Computed values

TiN(111) with θ(O) = 1 at the next N sites and θ(H) = 1/3 on top of the O, reaction O-H* + HfCp2Cl2 → O-Hf(C5H5)2Cl* + HCl (HfCp2Cl2 = dichlorobis(cyclopentadienyl)hafnium), 0.93 nm² slab cell, gas phase at 10 Pa by transition-state theory on r2SCAN+rVV10 (remark: this method missed its lab check on sticking probabilities; a lower path may exist) => log10(r$_{net}$ / s⁻¹) per site at 150 °C, competing reactions neglected -7.8, log10(r$_{net}$ / s⁻¹) per site at 250 °C, competing reactions neglected -6.8, log10(r$_{net}$ / s⁻¹) per site at 350 °C, competing reactions neglected -6.1, log10(r$_{net}$ / s⁻¹) per site at 450 °C, competing reactions neglected -5.7
monoclinic ZrO$_2$(-111), hydroxylated (4.5 bridging OH per nm²), reaction O-H* + Hf(NMe2)4 → O-Hf(NMe2)3* + HNMe2 (Hf(NMe2)4 = tetrakis(dimethylamido)hafnium) at a full inhibitor layer of butanethiol (bound by BuSH + OH* → C4H9S* + H2O; 3.0 per nm²), 1.33 nm² slab cell, gas phase at 10 Pa by transition-state theory on ωB97M-V//r2SCAN+rVV10 (remark: not checked against measurements; with estimated vibrations) => log10(r$_{net}$ / s⁻¹) per site at 150 °C, competing reactions neglected -9.9, log10(r$_{net}$ / s⁻¹) per site at 250 °C, competing reactions neglected -9.6, log10(r$_{net}$ / s⁻¹) per site at 350 °C, competing reactions neglected -9.3